DFT results

At the rev-vdW-DF2 level, NbTlOBr4 (C2) (at 4 GPa) shows a calculated minimum vertical band gap of 1.062 eV.
At the GGA-PBEsol level, ZnAgRbS2 (C2/c) shows an effective mass of electrons of 0.19 m_0.
At the SG4 level, Ca4NaB3N6 (Im-3m) shows a min. optical phonon freq. at Γ (imag. as negative) of 112.6 cm-1, a direction-averaged optical dielectric constant of 4.385, a long-wavelength refractive index n_∞ averaged over polarisation directions of 2.094 and a birefringence (n_e − n_o) of 0.000.
According to r2SCAN+rVV10, ordered PbS0.8Se0.2 (C2/m) (remark: doubtful: it includes the strain energy of another functional's geometry) has a heat of formation of -0.73 eV per atom.
At the vdW-DF3-opt1 level, Zr3SiSe (Cmcm) shows a calculated bandgap of 0.00 eV.
At the PET-OMAD-S (machine-learned potential) level, TiZnIr2 (P4/mmm) shows a Θ_D (elastic) of 305.2 K.
According to r²SCAN, NiCo4 (Immm) (+2.4% biaxial strain in the (100) plane, other dimensions held) has a ⟨d_NN⟩ of 2.469 Å, a smallest first-neighbour distance of nickel of 2.469 Å and a longest Ni bond length in the first coordination shell of 2.535 Å.
According to HSE, Cu4Zr6TiSc (I4mm) (+2.4% biaxial strain in the (001) plane, other dimensions held) has a calculated bandgap of 0.00 eV.